Simulation summary

- LaYAl₂O₆ in P4/mmm, #123: r2SCAN mixing energy relative to LaAlO₃ and YAlO₃ in the Pm3̄m structure 5.799 meV per atom
- LaY₃Al₄O₁₂ in Im3̄m, #229: LDA (remark: doubtful: it includes the strain energy of another functional's geometry) mixing energy relative to LaAlO₃ and YAlO₃ in the Pm3̄m structure 4.685 meV per atom
- La3YAl4O12 in Im-3m: PBEsol (remark: doubtful: the cell and its end members may not have kept one structure) mixing energy relative to LaAlO₃ and YAlO₃ in the Pm3̄m structure 3.047 meV per atom